Calculations on the Sc₂AsSe (101̄2) surface (space group P6₃/mmc) with r²SCAN yield a workfunction of 2.92 eV.
With r²SCAN, we obtain for TmTaGe (space group P4/nmm) a ΔH_f of -0.70 eV/atom.
With r²SCAN, we obtain for the (111) surface of FePt5Ga2 (space group Cmmm) a surface formation energy of 1.77 J m-2.
Calculations on Ca₅Al₂Bi₆ (space group Pbam) with r²SCAN yield a root-mean-square Fermi speed ⟨v_F²⟩^(1/2) of 4.23 10⁵ m/s, a ħω_p,a of 2.05 eV, a Drude plasma frequency for E ∥ b of 0.83 eV and a ħω_p,c of 1.81 eV.
Calculations on CuPt-ordered Ga₂AsP with r2SCAN+rVV10 yield a V/N of 21.3 Å3/atom.
Calculations on Sc₂Ni₂Zn (space group P4/mbm) with r²SCAN yield a V/N of 15.8 Å3/atom.
Calculations on CsNiI₃ (space group P6₃/mmc) with r²SCAN yield a modulus of rigidity (G) of 6 GPa and an elastic modulus of 15 GPa.
Calculations on CuCdGaS₃ (space group Cm) with r2SCAN+rVV10 yield a maximum acousto-optic figure of merit M_2 for longitudinal waves of 30.37 10⁻¹⁵ s³/kg, a largest Brillouin scattering figure of merit n⁷p²/ρv of 199.4 10⁻⁹ m² s/kg, a pressure dependence of the mean index of refraction d⟨n⟩/dP of -9.58 10⁻³ per GPa and a maximum stress-optic coefficient of 35 per TPa.
Calculations on the K₃In₃Bi₂ (110) surface (space group Cmcm) with r²SCAN (remark: perhaps lowered by a distortion) yield a surface formation energy of 0.22 J m-2.
With r2SCANh, we obtain for Ge₃Si (space group P4̄m2) a magnetic moment of 0.00 μ_B/atom.
Calculations on half-Heusler TiPtSn with r2SCAN+rVV10 yield a calculated bandgap of 0.99 eV.
Calculations on Hf3N4 (space group Fd-3m) with DD-r2SCANH with spin-orbit coupling yield a smallest vertical gap relative to the band gap E_g, both from DD-r2SCANH of 0.13 eV.